Calculated properties

Crystal; Space group; Theory; Drude plasma energy ħω_p [eV]
FeRh4Si2; R-3m, No. 166; r²SCAN, from the optical spectrum; 4.14
TmCr4Al8; I4/mmm, No. 139; r²SCAN, from the optical spectrum; 2.19
HoMnGe; Pnma, No. 62; r²SCAN, from the optical spectrum; 1.94
MgIr6Al5; Immm, No. 71; r²SCAN, from the optical spectrum; 5.33
lacunar spinel GaTa4Se8; -; r²SCAN, from the optical spectrum; 1.29
LiMn2Ni9; P4/mmm, No. 123; r²SCAN, from the optical spectrum; 4.60
CsAu3Ga2; Pnma, No. 62; r²SCAN, from the optical spectrum; 3.05
TmMn2O6; P-31m, No. 162; r²SCAN, from the optical spectrum; 1.29
Hf2CN; R-3m; r²SCAN, from the optical spectrum; 6.94
A15 Ta3Sb; -; r²SCAN, from the optical spectrum; 2.61
HfTa2C3; Immm, No. 71; r²SCAN, from the optical spectrum; 6.81
CrB-type PrGa; -; r²SCAN, from the optical spectrum; 2.94
NpSb; P4/mmm, No. 123; r²SCAN, from the optical spectrum; 4.33
LaMg2Ni9; R-3m, No. 166; r²SCAN, from the optical spectrum; 3.10
Bi4Sb3Te; Pm, No. 6; r²SCAN+rVV10, from the optical spectrum; 5.13
Y3Ni4Ga4; Immm, No. 71; r²SCAN, from the optical spectrum; 3.41